{"compound": "Cu3AsS3Se", "space_group": "Ama2, #40", "method": "GGA-PBEsol", "E_form [eV/atom]": -0.21}
{"compound": "K2Li3Br5", "space_group": "C2/m", "method": "SevenNet-l3i5+D3(BJ) (machine-learned potential)", "atomic volume [Å³ per atom]": 26.1}